DFT results

[MACE-MPA-0 (machine-learned potential)] lanthanum manganese antimonide (LaMn2Sb2) in P-3m1: shear modulus (Hill average) = 12.20 GPa, Young's modulus (Hill average) = 33.11 GPa, Poisson's ratio (Hill average) = 0.357, longitudinal speed of sound in a polycrystal = 2.970 km/s, transverse speed of sound in a polycrystal = 1.400 km/s, elastic Debye temperature = 157.8 K
[PET-OMAD-S (machine-learned potential)] lanthanum aluminum silicide (LaAlSi) in I41md: shear modulus (Hill average) = 44.22 GPa, Young's modulus (Hill average) = 111.8 GPa, elastic constant C11 = 114.9 GPa, elastic constant C12 = 54.26 GPa, elastic constant C13 = 57.46 GPa, elastic constant C33 = 150.5 GPa
[PET-OMAD-S (machine-learned potential)] WAlS3O in P-1: shear modulus (Hill average) = 47.32 GPa, Young's modulus (Hill average) = 111.5 GPa, highest zone-centre vibration of the computed cell = 698.5 cm⁻¹, Poisson's ratio (Hill average) = 0.178, longitudinal speed of sound in a polycrystal = 4.849 km/s, transverse speed of sound in a polycrystal = 3.035 km/s
[PBEsol] CsPbO6I in P312: shear modulus (Hill average) = 17.41 GPa, Young's modulus (Hill average) = 45.98 GPa, elastic constant C11 = 111.6 GPa, elastic constant C12 = 65.86 GPa, elastic constant C13 = 15.95 GPa
[MACE-MPA-0 (machine-learned potential)] barium oxide (BaO4) in C2/c: shear modulus (Hill average) = 18.46 GPa, Young's modulus (Hill average) = 49.45 GPa, Poisson's ratio (Hill average) = 0.339, longitudinal speed of sound in a polycrystal = 4.138 km/s, transverse speed of sound in a polycrystal = 2.042 km/s, elastic Debye temperature = 276.1 K
[PET-OMat-S (machine-learned potential)] Pd-Au-In compound PdAuIn4 in P4/mmm: shear modulus (Hill average) = 25.05 GPa, Young's modulus (Hill average) = 65.44 GPa, elastic constant C11 = 88.58 GPa, elastic constant C12 = 36.96 GPa, elastic constant C13 = 42.51 GPa, elastic constant C33 = 84.71 GPa
[PET-OMat-S (machine-learned potential)] lithium magnesium iodide (Li2MgI4) in C2/m: shear modulus (Hill average) = 6.88 GPa, Young's modulus (Hill average) = 17.63 GPa, Poisson's ratio (Hill average) = 0.281, longitudinal speed of sound in a polycrystal = 2.445 km/s, transverse speed of sound in a polycrystal = 1.350 km/s, elastic Debye temperature = 137.9 K
[SevenNet-l3i5 (machine-learned potential)] Ti-Ag-Ga compound TiAg2Ga in P63/mmc: shear modulus (Hill average) = 14.07 GPa, Young's modulus (Hill average) = 40.37 GPa, elastic constant C11 = 129.8 GPa, elastic constant C12 = 119.8 GPa, elastic constant C13 = 68.95 GPa, elastic constant C33 = 150.5 GPa
[PBEsol] Sr2YAgTe4 in P2/m: shear modulus (Hill average) = 20.03 GPa, Young's modulus (Hill average) = 52.29 GPa, Poisson's ratio (Hill average) = 0.305, longitudinal speed of sound in a polycrystal = 3.518 km/s, transverse speed of sound in a polycrystal = 1.862 km/s
[PET-OMat-S (machine-learned potential)] B4P2AsSb in P-4m2: shear modulus (Hill average) = 114.5 GPa, Young's modulus (Hill average) = 265.5 GPa, elastic constant C11 = 289.2 GPa, elastic constant C12 = 31.35 GPa, elastic constant C13 = 67.58 GPa, elastic constant C33 = 257.1 GPa
[MACE-MPA-0 (machine-learned potential)] Ta-Ir-Al compound TaIr4Al5 in P4/mmm: shear modulus (Hill average) = 99.46 GPa, Young's modulus (Hill average) = 261.8 GPa, elastic constant C11 = 387.6 GPa, elastic constant C12 = 170.0 GPa, elastic constant C13 = 195.2 GPa, elastic constant C33 = 266.8 GPa
[SevenNet-0 (machine-learned potential)] Ti-Pt-Al compound TiPtAl5 in P4/mmm: shear modulus (Hill average) = 19.01 GPa, Young's modulus (Hill average) = 53.91 GPa, elastic constant C11 = 150.7 GPa, elastic constant C12 = 72.45 GPa, elastic constant C13 = 100.2 GPa, elastic constant C33 = 137.9 GPa
[PET-MAD-S 1.6+D3(BJ) (machine-learned potential)] CsH2P in Cm: shear modulus (Hill average) = 15.54 GPa, Young's modulus (Hill average) = 33.12 GPa, Poisson's ratio (Hill average) = 0.066, longitudinal speed of sound in a polycrystal = 3.247 km/s, transverse speed of sound in a polycrystal = 2.214 km/s, elastic Debye temperature = 257.5 K
[PET-OMat-S (machine-learned potential)] copper zinc nitride (Cu6Zn2N) in Fm-3m: shear modulus (Hill average) = 29.85 GPa, Young's modulus (Hill average) = 83.00 GPa, elastic constant C11 = 158.4 GPa, elastic constant C12 = 110.4 GPa, elastic constant C44 = 34.51 GPa, Poisson's ratio (Hill average) = 0.391
[PBEsol] NaKTe in F-43m: shear modulus (Hill average) = 6.48 GPa, Young's modulus (Hill average) = 17.22 GPa, elastic constant C11 = 28.33 GPa, elastic constant C12 = 10.97 GPa, elastic constant C44 = 5.32 GPa
[PET-MAD-S 1.6 (machine-learned potential)] cesium magnesium tin chloride (Cs2MgSnCl6) in Fm-3m: shear modulus (Hill average) = 15.18 GPa, Young's modulus (Hill average) = 38.77 GPa, elastic constant C11 = 57.00 GPa, elastic constant C12 = 15.06 GPa, elastic constant C44 = 12.20 GPa, Poisson's ratio (Hill average) = 0.278